Simulation summary

r²SCAN on r²SCAN+rVV10 geometries predicts that a surface Hf atom (bonded to 6 O, and to O of the adsorbate; 1.9 Å below the adsorbate-free surface's top heavy atom) beside the adsorbed product of the step O-H* + Ti(OiPr)4 → O-Ti(OiPr)3* + iPrOH on hydroxylated monoclinic HfO2(-111), with 2.3 terminal OH, 2.3 bridging OH and 2.3 H2O per nm² (coverage 0.76 per nm²) (remark: the product may have lower forms) has a net Bader charge of the hafnium atom in the ground state of 2.65 e and a Bader atomic charge q(Hf) in the core-hole final state, hole charge counted of 2.80 e.